compound; case; functional; remark; energy (enthalpy) relative to AcBbA BcCaB stacking [meV per unit cell]
bilayer of α-In2Se3 (fourfold side down) on α-In2Se3 (fourfold side up) in AcBbA AbBcA stacking; out-of-plane pressure of 8 GPa, stacking labeled bottom to top, anions in uppercase; HSE06-D3(BJ) on r2SCAN+rVV10 geometries; "not checked against measurements; a layer's own planes slip at some shifts, so it may keep its form only by symmetry; the stacking is a saddle in r2SCAN+rVV10 once the layers' own planes may shear; sensitive to the layer spacing, which this method didn't relax"; 695.00